Calculated properties

bare Cu(111) surface, reaction TiI4 → TiI3* + I* at a full inhibitor layer of aniline (bound by aniline → C6H6N* + ½ H2; 5.4 per nm²), supercell area of 1.48 nm² | rev-vdW-DF2//r²SCAN+rVV10 (remark: not checked against measurements; from a constrained structure, not a true saddle; its electronic state is in doubt) | apparent activation energy relative to the separated reactants 3.76 eV | ΔE‡ (from the adsorbed state) 4.21 eV | change in transition-state energy due to the inhibitor (inhibited − uninhibited, most favorable site on each) 5.84 eV
bare Ru(0001) surface, reaction [C8H18O3P]H* + Ru(EtCp)2 → [C8H18O3P]Ru(EtCp)* + EtCpH (Ru(EtCp)2 = bis(ethylcyclopentadienyl)ruthenium) at a full inhibitor layer of octylphosphonic acid (bound by OctPO3H2 → PC8H18O3* + ½ H2; 5.7 per nm²), supercell area of 1.57 nm² | r²SCAN+rVV10 (remark: not checked against measurements; a lower path may exist; an inhibitor lifts off the surface, over an unknown barrier; from a constrained structure, not a true saddle) | apparent activation energy relative to the separated reactants 11.12 eV | ΔE‡ (from the adsorbed state) 11.58 eV
bare TiN(100), reaction Mo(cht)(CO)3 → C10H7MoO3* + H* (by C-H scission, on the surface's metal atoms; Mo(cht)(CO)3 = tricarbonyl(cycloheptatriene)molybdenum) at a full inhibitor layer of trimethoxy(propyl)silane (bound by Si(nPr)(OMe)3 → SiC5H13O2* + CH3O*; 1.7 per nm²), 1.78 nm² cell | optB88-vdW//r²SCAN+rVV10 (remark: not checked against measurements; an unconfirmed saddle) | apparent activation energy relative to the separated reactants 0.92 eV | ΔE‡ (from the adsorbed state) 1.93 eV | change in transition-state energy due to the inhibitor (inhibited − uninhibited, most favorable site on each) 1.38 eV
amorphous Si3N4 with 4.3 NH2 and 4.3 NH per nm², reaction N-H* + Ru(tmm)(CO)3 → N-Ru(CO)3(tmm·H)* (Ru(tmm)(CO)3 = tricarbonyl(trimethylenemethane)ruthenium) at a full inhibitor layer of 1,2-ethanedithiol (bound by ethanedithiol + NH2* → C2H5S2* + NH3; 3.4 per nm²), 1.16 nm² cell | rev-vdW-DF2//r²SCAN+rVV10 (remark: not checked against measurements; from a constrained structure, not a true saddle; its edge-sharing tetrahedra may be unusually reactive; one patch of a glass that a learned potential made; the reference layer relaxed to a lower form; the slab has a lower form; the true top may be higher) | apparent activation energy relative to the separated reactants 1.90 eV | change in transition-state energy due to the inhibitor (inhibited − uninhibited, most favorable site on each) 1.51 eV
non-crystalline RuO₂ skin on Ru(0001) carrying 3.8 OH groups per nm² (native oxide of ruthenium, modelled), reaction [C5H7O2]* + MoCl5 → Cl* + [C5H7O2]MoCl4* at a full inhibitor layer of acetylacetone (enol) (bound by Hacac + OH* → C5H7O2* + H2O; 2.5 per nm²), supercell area of 1.57 nm² | r²SCAN+rVV10 (remark: not checked against measurements; from a constrained structure, not a true saddle; one patch of a glass that a learned potential made; the top may be a constrained point on the way into the layer) | apparent activation energy relative to the separated reactants 0.23 eV | ΔE‡ (from the adsorbed state) 1.90 eV
dimerized Ge(100)-(2×1) surface saturated with one H atom per dimer atom, reaction Ge-H* + MoCl5 → Ge-MoCl4* + HCl, supercell area of 1.28 nm² | rev-vdW-DF2//r²SCAN+rVV10 (remark: r2SCAN+rVV10 missed its lab check on barriers) | apparent activation energy relative to the separated reactants -0.33 eV
bare W(110) surface, reaction Mo(NtBu)2(NMe2)2 → Mo(NtBu)2(NMe2)* + NMe2* (Mo(NtBu)2(NMe2)2 = bis(tert-butylimido)bis(dimethylamido)molybdenum) at a full inhibitor layer of aniline (bound by aniline → C6H6N* + ½ H2; 2.7 per nm²), supercell area of 1.48 nm² | r²SCAN+rVV10 (remark: not checked against measurements) | apparent activation energy relative to the separated reactants 1.52 eV | ΔE‡ (from the adsorbed state) 2.60 eV | change in transition-state energy due to the inhibitor (inhibited − uninhibited, most favorable site on each) 6.96 eV | reaction energy with the products still adsorbed, referenced to the separated reactants -0.30 eV
hydroxylated monoclinic HfO2(-111), with 2.3 terminal OH and 2.3 bridging OH per nm², reaction O-H* + MoO2Cl2 → O-MoO2Cl* + HCl at a full inhibitor layer of butanethiol (bound by BuSH + OH* → C4H9S* + H2O; 3.8 per nm²), 1.31 nm² cell | ωB97M-V//r²SCAN+rVV10 (remark: not checked against measurements; from a constrained structure, not a true saddle; the inhibitors move aside, over an unknown barrier; the products lie above the transition state) | apparent activation energy relative to the separated reactants 0.28 eV | change in transition-state energy due to the inhibitor (inhibited − uninhibited, most favorable site on each) 2.02 eV
amorphous Ta₂O₅ surface with an OH density of 4.7 nm⁻², reaction O-[C5H13O2Si]* + MoCl5 → O-MoCl4* + [C5H13O2Si]Cl at a full inhibitor layer of trimethoxy(propyl)silane (bound by Si(nPr)(OMe)3 + H* → SiC5H13O2* + CH4O; 1.6 per nm²), less one molecule per cell,, supercell area of 1.27 nm² | rev-vdW-DF2//r²SCAN+rVV10 (remark: not checked against measurements; a higher saddle may lie on the way; from a constrained structure, not a true saddle; one patch of a glass that a learned potential made; the slab has a lower form) | apparent activation energy relative to the separated reactants 1.76 eV | ΔE‡ (from the adsorbed state) 2.98 eV
amorphous Al2O3 with 7.2 OH per nm², reaction O-H* + MoO2Cl2 → O-MoO2Cl* + HCl at a full inhibitor layer of butylsilane (bound by SiH3(nBu) + H* → SiC4H11* + H2; 2.7 per nm²), 1.11 nm² cell | HSE06-D3(BJ)//r²SCAN+rVV10 (remark: not checked against measurements; one patch of a glass that a learned potential made; the slab has a lower form) | apparent activation energy relative to the separated reactants -0.47 eV | ΔE‡ (from the adsorbed state) 0.44 eV | reaction energy with the products still adsorbed, referenced to the separated reactants -0.76 eV | reaction energy including product desorption, relative to the separated reactants -0.46 eV
bare CoSi₂(111) slab with a Si-Co-Si top trilayer, reaction Ru(tmm)(CO)3 → Ru(tmm)(CO)2* + CO* (with further changes of bonds; Ru(tmm)(CO)3 = tricarbonyl(trimethylenemethane)ruthenium), supercell area of 1.10 nm² | RPBE//r²SCAN+rVV10 (remark: r2SCAN+rVV10 missed its lab check on barriers; a higher saddle may lie on the way; a lower path may exist) | apparent activation energy relative to the separated reactants 0.37 eV
OH-terminated wurtzite ZnO(0001) with a bridging hydroxyl density of 5.6 nm⁻², reaction Hf(NMe2)4 → Hf(NMe2)3* + NMe2* (Hf(NMe2)4 = tetrakis(dimethylamido)hafnium) at a full inhibitor layer of aniline (bound by aniline + OH* → C6H6N* + H2O; 4.9 per nm²), less one molecule per cell,, supercell area of 1.44 nm² | rev-vdW-DF2//r²SCAN+rVV10 (remark: not checked against measurements; from a constrained structure, not a true saddle; the polar slab has an unscreened field) | apparent activation energy relative to the separated reactants 3.63 eV | ΔE‡ (from the adsorbed state) 4.24 eV | change in transition-state energy due to the inhibitor (inhibited − uninhibited, most favorable site on each) 6.13 eV
bare Mo(110) surface, reaction InCp → In* + C5H5* (InCp = (cyclopentadienyl)indium) at a full inhibitor layer of (dimethylamino)trimethylsilane (bound by SiMe3(NMe2) → SiC5H14N* + ½ H2; 2.0 per nm²), less one molecule per cell,, supercell area of 1.54 nm² | r²SCAN+rVV10 (remark: not checked against measurements) | apparent activation energy relative to the separated reactants -2.06 eV | ΔE‡ (from the adsorbed state) 0.38 eV | change in transition-state energy due to the inhibitor (inhibited − uninhibited, most favorable site on each) 0.53 eV | reaction energy with the products still adsorbed, referenced to the separated reactants -2.99 eV
bare Pt(111) surface, reaction MoO2Cl2 → MoO2Cl* + Cl* at a full inhibitor layer of acetic acid (bound by AcOH → C2H3O2* + ½ H2; 7.2 per nm²), less one molecule per cell,, supercell area of 1.67 nm² | r²SCAN+rVV10 (remark: not checked against measurements; an inhibitor lifts off the surface, over an unknown barrier; includes a rearrangement of the surface; the inhibitors move aside, over an unknown barrier; the top may be a constrained point on the way into the layer) | apparent activation energy relative to the separated reactants -0.45 eV | change in transition-state energy due to the inhibitor (inhibited − uninhibited, most favorable site on each) 1.14 eV
hydroxylated monoclinic ZrO2(-111), with 4.5 bridging OH per nm², reaction O-H* + Ru(acac)3 → O-Ru(acac)2* + Hacac (Ru(acac)3 = tris(acetylacetonato)ruthenium), 1.33 nm² cell | optB88-vdW//r²SCAN+rVV10 (remark: r2SCAN+rVV10 missed its lab check on barriers; crowded by its periodic images) | apparent activation energy relative to the separated reactants -0.62 eV
methylated amorphous SiO2 (a model of SiOCH), with 2.8 Si-CH3 and 1.4 OH per nm², reaction Ru(tmm)(CO)3 → Ru(tmm)(CO)2* + CO (Ru(tmm)(CO)3 = tricarbonyl(trimethylenemethane)ruthenium) at a full inhibitor layer of (3-aminopropyl)triethoxysilane (bound by APTES + H* → SiC7H18NO2* + C2H6O; 0.7 per nm²), 1.45 nm² cell | rev-vdW-DF2//r²SCAN+rVV10 (remark: not checked against measurements; one patch of a glass that a learned potential made; the slab may have a lower form) | apparent activation energy relative to the separated reactants 1.35 eV | ΔE‡ (from the adsorbed state) 1.96 eV | change in transition-state energy due to the inhibitor (inhibited − uninhibited, most favorable site on each) 0.14 eV | reaction energy with the products still adsorbed, referenced to the separated reactants 1.32 eV | reaction energy including product desorption, relative to the separated reactants 1.48 eV
amorphous MoO₃ with 4.1 OH/nm² (model of the native oxide on Mo), reaction O-H* + MoO2Cl2 → O-MoO2Cl* + HCl at a full inhibitor layer of ethanol (bound by EtOH + OH* → C2H5O* + H2O; 3.4 per nm²), less one molecule per cell,, supercell area of 1.46 nm² | r²SCAN+rVV10 (remark: not checked against measurements; from a constrained structure, not a true saddle; one patch of a glass that a learned potential made) | apparent activation energy relative to the separated reactants -0.09 eV | ΔE‡ (from the adsorbed state) 0.79 eV | change in transition-state energy due to the inhibitor (inhibited − uninhibited, most favorable site on each) -0.11 eV
bare Co(0001) surface, reaction Ru(tmm)(CO)3 → C7H5O3Ru* + H* (by C-H scission; Ru(tmm)(CO)3 = tricarbonyl(trimethylenemethane)ruthenium) at a full inhibitor layer of butylphosphonic acid (bound by BuPO3H2 → PC4H10O3* + ½ H2; 5.4 per nm²), less one molecule per cell,, supercell area of 1.47 nm² | optB88-vdW//r²SCAN+rVV10 (remark: not checked against measurements; an unconfirmed saddle; the inhibitors move aside, over an unknown barrier; the top may be a constrained point on the way into the layer) | apparent activation energy relative to the separated reactants 1.79 eV | ΔE‡ (from the adsorbed state) 2.65 eV | change in transition-state energy due to the inhibitor (inhibited − uninhibited, most favorable site on each) 3.75 eV
silicon (100)-(2×1) surface in which every dimer carries one NH₂ group and one hydrogen atom (NH₂ always on the same side of the row), reaction [C4H9S]* + MoCl5 → Cl* + [C4H9S]MoCl4 at a full inhibitor layer of butanethiol (bound by BuSH + NH2* → C4H9S* + NH3; 3.4 per nm²), less one molecule per cell,, supercell area of 1.18 nm² | r²SCAN+rVV10 (remark: not checked against measurements; an unconfirmed saddle) | apparent activation energy relative to the separated reactants -0.09 eV | ΔE‡ (from the adsorbed state) 1.07 eV
OH-terminated a-WO₃ (4.1 OH/nm²) as a model for tungsten native oxide, reaction O-H* + Ru(tmm)(CO)3 → O-Ru(CO)3(tmm·H)* (Ru(tmm)(CO)3 = tricarbonyl(trimethylenemethane)ruthenium) at a full inhibitor layer of 3-hexyne (bound by hexyne + H* → C6H11*; 2.7 per nm²), less one molecule per cell,, supercell area of 1.46 nm² | optB88-vdW//r²SCAN+rVV10 (remark: not checked against measurements; one patch of a glass that a learned potential made) | apparent activation energy relative to the separated reactants 0.45 eV | ΔE‡ (from the adsorbed state) 1.35 eV | change in transition-state energy due to the inhibitor (inhibited − uninhibited, most favorable site on each) 0.33 eV | reaction energy with the products still adsorbed, referenced to the separated reactants -0.34 eV
bare NiSi(010) surface, indexed in Pnma with b as the shortest axis, reaction MoO2Cl2 → MoOCl2* + O* at a full inhibitor layer of butanethiol (bound by BuSH → C4H9S* + H*; 4.4 per nm²), supercell area of 1.13 nm² | rev-vdW-DF2//r²SCAN+rVV10 (remark: not checked against measurements; from a constrained structure, not a true saddle; the slab has a lower form) | apparent activation energy relative to the separated reactants 0.34 eV | change in transition-state energy due to the inhibitor (inhibited − uninhibited, most favorable site on each) 1.98 eV
bare TaN(100), cubic phase, distorted, reaction [C2H5O]* + Hf(NMe2)4 → NMe2* + [C2H5O]Hf(NMe2)3 (Hf(NMe2)4 = tetrakis(dimethylamido)hafnium) at a full inhibitor layer of ethanol (bound by EtOH → C2H5O* + ½ H2; 7.8 per nm²), supercell area of 1.54 nm² | r²SCAN+rVV10 (remark: not checked against measurements; a structure isn't fully relaxed; a surface atom is drawn up, over an unknown barrier; from a constrained structure, not a true saddle; its electronic state is in doubt; the ideal slab's distortion is peculiar to this cell) | apparent activation energy relative to the separated reactants 3.41 eV | ΔE‡ (from the adsorbed state) 3.99 eV
La₂O₃(0001) (hexagonal, hydroxylated, 10.0 OH/nm²), reaction O-H* + MoCl5 → O-MoCl4* + HCl at a full inhibitor layer of aniline (bound by aniline + OH* → C6H6N* + H2O; 3.3 per nm²), less one molecule per cell,, supercell area of 1.20 nm² | HSE06-D3(BJ)//r²SCAN+rVV10 (remark: not checked against measurements; from a constrained structure, not a true saddle; the slab has a lower form; the surface has many forms, and lower ones may exist; the true top may be higher) | apparent activation energy relative to the separated reactants -2.20 eV | change in transition-state energy due to the inhibitor (inhibited − uninhibited, most favorable site on each) 2.02 eV
OH-covered wurtzite CoO(0001) (5.7 bridging OH/nm²) as a model for the native oxide on Co, reaction O-H* + MoO2Cl2 → O-MoO2Cl* + HCl at a full inhibitor layer of butylphosphonic acid (bound by BuPO3H2 → PC4H10O3* + H*; 2.8 per nm²), supercell area of 1.40 nm² | optB88-vdW//r²SCAN+rVV10 (remark: not checked against measurements; an unconfirmed saddle; its electronic state is in doubt; this method nearly closes the oxide's gap) | apparent activation energy relative to the separated reactants -0.48 eV | ΔE‡ (from the adsorbed state) 0.76 eV | change in transition-state energy due to the inhibitor (inhibited − uninhibited, most favorable site on each) 0.95 eV